We ran r2SCAN+U on tetragonal BaNiO2 [P4/nmm] and found that its magnetic moment per atom is 0.00 μB/atom.
When monoclinic Ga2SiO5 [P2_1/m] is calculated with DFT (r2SCAN), the magnetic moment per atom is 0.00 μB/atom.
We ran r2SCAN+rVV10 on GeAs2Se5 [P1] and found that its calculated smallest direct band-gap energy Eg,dir is 0.92 eV.
We ran DFT (PBEsol) on cubic Hf3Ni8Zn5 [Pm-3m] and found that its magnetic moment per atom is 0.00 μB/atom.